At the DD-PBE0 level, the N_O defect in amorphous InGaZnO4 (O site with Ga–O = 1.83 Å and In–O = 2.11, 2.18, 2.27 Å before defect formation) (remark: a learned potential made the glass; not checked against measurements, and a related check on crystals missed; a single hole may be bound too weakly; one site in one model) shows an effective correlation energy U of -0.59 eV.